[r2SCAN] YBe2N2Br (space group P-6m2) (remark: doubtful): density of states within about 0.4 eV of the Fermi energy = 0.199 states/eV per atom
[PBE] Mg2CaAsN (space group C2/m): enthalpy of formation = -0.74 eV atom⁻¹
[PBEsol] Al2AsP (space group P-4m2): mean atomic volume = 21.6 Å³/atom
[PBEsol] C15 Bi2K, neutral O interstitial, calculated in a cell of 24 atoms (remark: doubtful: the k-mesh, or the interpolation on it, may be too coarse): density of states within about 0.4 eV of the Fermi energy = 0.311 states/eV per atom
[PBE] (010) GeSi2N4 surface (space group P2_1/m), 7.4 Å thick layer: conduction band minimum below the vacuum level = 4.71 eV
[PBE] β-gallium(III) oxide (space group C2/m): calculated energy band gap = 1.96 eV [experiment: band gap 4.9 eV (direct)]
[PBE+D3(BJ)] ordered WS1.5Se0.5 (space group Cm), atomically thin sheet, N = 2 layers (remark: doubtful): conduction band minimum below the vacuum level = 4.34 eV
[PET-MAD-S 1.6 (machine-learned potential)] A15 GaNb3 (space group Pm-3n), neutral Ga vacancy, supercell size: 32 atoms, chemical potential limit: Nb-rich: E_form = 2.73 eV
[LDA] indium monosulfide (InS) (space group P-6m2), atomically thin sheet, N = 4 layers: ionization potential (IP) = 6.06 eV
[HSEsol] Ga2Tl2SSe3 (space group P3m1), P substituting for Se (site 2 of 3), with 16.7% phosphorus (remark: doubtful): total magnetic moment per cell = 0.125 μ_B, maximum atom-resolved spin moment = 0.042 μ_B
[PBE] Zn3Hg2CdSe6 (space group Cm), Al substituting for Zn (site 2 of 2), with 11.1% aluminum: a = 7.350 Å, cell length b = 12.72 Å, cell parameter along the c axis = 7.407 Å, mean dopant-site bond length (CN = 4) = 2.479 Å, ΔV_atom/V_atom = 1.224 %
[PW91] CrSnTe3, atomically thin sheet: magnetic moment = 0.60 μB/atom
[PBEsol] lead(II) fluoride (PbF2) (space group Immm), Bi substituting for Pb, +1.6% biaxial strain in the (110) plane, 1/8 doping (remark: doubtful): total magnetic moment per cell = 0.324 μ_B, maximum atom-resolved spin moment = 0.041 μ_B
[PET-OMAD-S (machine-learned potential)] Cu2Pt (space group P2_1/m): mean atomic volume = 12.7 Å³/atom
[WC] TiHfN (space group Cmmm), neutral native N interstitial, calculated in a cell of 24 atoms: density of states within about 0.4 eV of the Fermi energy = 0.460 states/eV per atom
[LDA] (010) TaAlLi4O6 surface (space group Amm2), 15.5 Å thick layer (remark: doubtful: it includes the strain energy of another functional's geometry): specific surface energy = 0.76 J m⁻²
[PBEsol] wurtzite InN (space group P63mc), (11-20) surface, 3.5 Å film: specific surface energy = 1.24 J m⁻²
[PET-MAD-S 1.6 (machine-learned potential)] Cu6Zn (space group R-3m): lowest q = 0 optical phonon frequency ν_opt (minus sign if imaginary) = 47.82 1/cm
[PBEsol] Hg2SeTe (space group Pmc21), (110) surface, 3.9 Å film: mean nearest-neighbour distance = 2.636 Å, separation of the film's two opposite outermost atomic planes = 2.197 Å, smallest interatomic separation = 2.587 Å
[PBEsol] (010) AlYGe surface (space group Cmcm), 20.6 Å thick layer: specific surface energy = 1.42 J m⁻²
[PBEsol] tin(IV) sulfide (SnS2) (space group I-42d), (110) surface plane, 10.2 Å thick layer: mean nearest-neighbour distance = 2.354 Å, separation of the film's two opposite outermost atomic planes = 9.586 Å, smallest interatomic separation = 2.212 Å
[PBE+D3] (100) MgSnO2 surface (space group P4/nmm), 9.3 Å thick layer (remark: doubtful: it includes the strain energy of another functional's geometry): specific surface energy = 0.99 J m⁻²
[MACE-MPA-0+D3(BJ) (machine-learned potential)] ScSbSe2Te (space group R3m), sheet, 1 layer: cleavage energy Ecl = 0.51 J m⁻²
[PBEsol] In5AlAs6 (space group Cm): enthalpy of formation = -0.23 eV atom⁻¹
[PBE] niobium indium carbide MAX phase, neutral N interstitial, calculated in a cell of 32 atoms: density of states within about 0.4 eV of the Fermi energy = 0.489 states/eV per atom
[LDA] (10-10) hexagonal cadmium sulphide surface, 14.3 Å thick layer (remark: doubtful: it includes the strain energy of another functional's geometry): specific surface energy = 0.47 J m⁻²
[LDA] BaCa2Sb2 (space group P-3m1), (11-20) surface, 5.1 Å film: ionization potential (IP) = 3.88 eV
[PBEsol] SnZn2SiN4 (space group Pc): electron band mass = 0.19 m₀
[vdW-DF-C09] Al3YP2N2 (space group Cm): harmonic mean of the directional hole effective masses = 0.513 m₀, YAl3N4–YAl3P4 mixing energy (Cm endmembers as reference) = 40.99 meV/atom
[PBEsol] FeLiP (space group P4/nmm), neutral antisite Fe on the Li sublattice, calculated in a cell of 24 atoms: mean radial displacement of the defect's first coordination shell (positive outward) = -0.023 Å, max. displacement of host atoms = 0.086 Å
[PET-OMat-S (machine-learned potential)] ordered CaTe0.25Se0.75 (space group Pm-3m): Γ-point frequency of the computational cell's topmost phonon branch = 222.5 1/cm, CaSe–CaTe mixing energy (Fm-3m endmembers as reference) = 34.47 meV/atom
[HSE06@PBE] BiSbS3 (space group Cm), sheet, 3 layers: calculated minimum direct band gap = 1.250 eV